{"formula": "Fe2PtPd", "sg": "I4/mmm", "xc": "EAM (force field)", "remark": "without LO-TO splitting", "highest-frequency Γ mode without LO–TO splitting [cm-1]": 247}
{"formula": "AlVC2", "sg": "P63mc", "xc": "PET-OMat-S (machine-learned potential)", "remark": "without LO-TO splitting", "highest-frequency Γ mode without LO–TO splitting [cm-1]": 859}
{"formula": "PbSnSSe", "sg": "R3m", "xc": "GGA-PBEsol", "remark": "without LO-TO splitting", "highest-frequency Γ mode without LO–TO splitting [cm-1]": 185}
{"formula": "Ta2Ga3", "sg": "P4/m", "xc": "GGA-PBEsol", "remark": "without LO-TO splitting", "highest-frequency Γ mode without LO–TO splitting [cm-1]": 243}